Crystal	Space group	Theory	Formation energy from the elements [eV/atom]
Cr2Ir3Zn	#123	r2SCAN	-0.25
Ni2Pd6Pt	#12	r2SCAN	-0.01
NaLa2BiO6	P21/c	r2SCAN	-2.54
Rb2CaFeF6	#139	r²SCAN+U	-3.26
BaSc4S6	Cmcm	r2SCAN	-2.22
La3Al4Sn2	C2/m	r2SCAN	-0.65
LuRh3	#221	r2SCAN	-0.58
C22H40N10O8	#2	r²SCAN+rVV10	-0.38
A-site-ordered perovskite CaCu3Mn4O12	-	r²SCAN+U	-1.73
Ca2Ga5Al3	P-4m2	r2SCAN	-0.34
KCu2TiCl8	P-1	r²SCAN+U+rVV10	-1.38
NH4YbCl3	#146	r2SCAN	-1.31
Nb3V3Sb2	#155	r2SCAN	-0.28
TlNiNpS3	#11	r2SCAN	-1.17
Rb2NaBP2	C2/m	r²SCAN+rVV10	-0.53
MnRhIr6	P4/mmm	r2SCAN	-0.11